Calculations on KPb<sub>2</sub>YBr<sub>8</sub> in P2/m with r²SCAN+rVV10 shifted to the HSE06 gap yield a direct absorption edge (α = 1 μm⁻¹) of 4.12 eV, a theoretical absorption onset energy minus bandgap of 0.21 eV, a direct absorption edge (α = 10 μm⁻¹) of 4.36 eV, an absorption coefficient at 589 nm from direct transitions of 0.00 per μm and a photovoltaic efficiency limit of a 0.5 μm film from direct optical transitions of 0.0 %.
Calculations on LiMgRhF<sub>6</sub> in P4<sub>2</sub>nm with DFT (r2SCAN) yield a ΔE(VB1–VB2) of 0.00 eV.
Calculations on Bi<sub>2</sub>CuMnO<sub>6</sub> in C2 with r²SCAN+U yield a μ<sub>0M</sub> of 0.39 T.
Calculations on La<sub>3</sub>IrGa in C2/m with DFT (r2SCAN) yield a nearest-neighbour La–Ir distance of 2.84 Å and a minimum Ga–Ga interatomic distance of 2.93 Å.
Calculations on K3Na3CoBr8 in R-3m with r²SCAN+U+rVV10 yield a net spin moment of 0.00 μ_B/atom.
Calculations on Mg2Ag5Sn2 in Amm2 with DFT (r2SCAN) yield an interband contribution to ε<sub>2</sub> at 0.5 eV of 49, an interband contribution to ε<sub>2</sub> at 0.75 eV of 51, an interband contribution to ε<sub>2</sub> at 1 eV of 46, an interband contribution to ε<sub>2</sub> at 1.25 eV of 41, an interband contribution to ε<sub>2</sub> at 1.5 eV of 35 and an interband contribution to ε<sub>2</sub> at 2 eV of 22.
Calculations on Y2Ru3Rh in R-3m with DFT (r2SCAN) yield an average Y Bader charge of 1.63 e, an average Ru Bader charge of -0.74 e and an average Rh Bader charge of -1.03 e.
Calculations on Li<sub>5</sub>BrO<sub>6</sub> in C2/m with DFT (r2SCAN) yield a formation energy of -1.32 eV atom⁻¹.
Calculations on K<sub>3</sub>ScZr<sub>2</sub>S<sub>6</sub> in C2/m with DFT (r2SCAN) yield a lightness in the CIE L*a*b* color space of 46, a colour parameter a* of 3, a b* of -19 and a C* of 19.
With r²SCAN+U, we obtain for CoGa(BO<sub>3</sub>)<sub>2</sub> in R-3 an electron DOS effective mass of 20 m0, a conduction band effective density of states N<sub>c</sub> at room temperature of 2.3e+21 cm^-3, a CB1–CB2 separation of 0.02 eV, a hole eff. mass of 2.3 m0, a density of states effective mass of holes of 9.7 m0 and a valence band effective density of states N<sub>v</sub> at room temperature of 7.6e+20 cm^-3.
With DFT (r2SCAN), we obtain for La<sub>5</sub>PtAu<sub>2</sub> in Pbam a nearest-neighbour La–Pt distance of 2.83 Å and a nearest-neighbour La–Au distance of 3.15 Å.
With r²SCAN+U+rVV10, we obtain for KCo<sub>2</sub>SbCl<sub>8</sub> in R-3 a valence-band hole effective mass within the ab plane of 6.8 m0 and a hole effective mass along the c axis of 8.3 m0.